Calculated properties

Ir(CO)₂* → Ir(CO)* + CO* reaction on silicon-terminated IrSi(011) (axes b < a < c); harmonic transition-state theory on rev-vdW-DF2 (remark: this method missed its lab check on barriers; the barrier may be too low, as DFT didn't follow the whole path); log10 of the forward rate constant in s⁻¹ (200 °C): -0.7; log10 of the forward rate constant in s⁻¹ (300 °C): 1.5; log10 of the forward rate constant in s⁻¹ (400 °C): 3.1; log10 of the backward rate constant in s⁻¹ (300 °C, per site at unit coverages): 6.3